First-principles data

MoP (space group P-6m2), cleavage on the (11-20) plane, WC-type structure, cut between atomic planes 1.62 Å apart, with Mo and P outermost on both sides
functional: r2SCAN meta-GGA
remark: r2SCAN probably overstates the clean faces' magnetism
largest atomic magnetic moment (at a rigid opening of 1.4 Å): 0.75 μB
largest atomic magnetic moment (at a rigid opening of 1.9 Å): 1.01 μB
largest atomic magnetic moment (at a rigid opening of 2.6 Å): 0.98 μB
largest atomic magnetic moment (at a rigid opening of 3.6 Å): 0.99 μB
largest atomic magnetic moment (rigidly separated, far apart): 1.01 μB

HfO2:Pr (Pca2₁, 18.8% cation-site substitution, 4.69% of O sites vacant for charge balance), mechanically free, single Hf26Pr6O61 SQS, monodomain, long axis as 1, polarization as 3, sign of P taken from the fluorite reference
functional: r2SCAN+rVV10
remark: not checked against measurements; the polar phase is strongly distorted
elastic constant C44: 78 GPa
elastic constant C55: 71 GPa
elastic constant C66: 91 GPa

alpha-Al2O3 (space group R-3c), Os on Al's site, charge +1, spin 1, about C1 symmetry, nucleus: Al with 6 O at 1.83 to 2.00 Å, 2.87 Å from the atom with the most spin
functional: PBEsol on HSE06 geometries
remark: not fully relaxed; the isotropic part lacks core polarization
isotropic ²⁷Al hyperfine coupling a: 12.0 MHz
axial ²⁷Al hyperfine coupling b (A∥ = a + 2b): 1.01 MHz

amorphous multicomponent oxide with In, Ga and Zn cations in a mole ratio of 2:1:2, O atom (bonded to 1 In, 1 Ga and 1 Zn; 3.23 Å from the defect) at interstitial H (charge +1; as a hydroxyl; nearest metals Ga at 2.5 Å, Ga at 2.5 Å, Zn at 2.6 Å, In at 2.7 Å and In at 2.7 Å)
functional: r2SCAN meta-GGA
remark: such values missed their lab check; a learned potential made the glass; includes a lasting rearrangement of the glass
quadrupole coupling C_Q of ¹⁷O: 5.22 MHz
field-gradient asymmetry η: 0.77

HI adsorbed on Si-terminated IrSi(011) (axes b < a < c) precovered with 8.9 I per nm², 1.57 nm² cell
functional: rev-vdW-DF2
remark: this method missed its lab check on clean surfaces
adsorption energy (negative if bound): -0.32 eV

interstitial H near the Si(110)/SiO2 interface, 0.3 Å into Si, measured from interface 1, 1 Si bonds (q = +1), 1 Si bonds (q = -1)
functional: HSE06 hybrid DFT
remark: one site in one model; shallow levels aren't counted
stable charge with the Fermi level at the VBM of Si: 1 e
stable charge with the Fermi level at the CBM of Si: -1 e

AlHCl2* dissociation to AlHCl* + Cl* at the (0001) surface of cobalt
functional: rev-vdW-DF2
remark: this method missed its lab check; a bond is so stretched that an adsorbate may be little more than its pieces; the saddle has no imaginary mode on a rigid slab
activation barrier from the adsorbed reactant: 0.01 eV

InGaZnO4 (space group P2/m), N on O's site next to Zn on Ga's site, with its cations ordered, on the O site with 2 Ga + 2 Zn neighbours at a mean 2.03 Å, net spin 1 μB at charge -1 and 0 μB at charge -2
functional: r2SCAN + one-dimensional multiphonon theory with HSE06 coupling
remark: the pair isn't bound at some charges; other routes probably dominate; such values missed their lab check badly, and real capture can be far faster
direct multiphonon capture cross-section at 300 K (hole capture at charge -2): 2.9e-17 cm²